Simulation summary

r²SCAN+rVV10 predicts that In₂Ga₃AlSb₂As₄ (space group Cm, No. 8) (remark: doubtful: it includes the strain energy of another functional's geometry) has a mixing energy relative to In₂Ga₃AlAs₆ and In₂Ga₃AlSb₆ in the Cm structure of 15.65 meV atom⁻¹.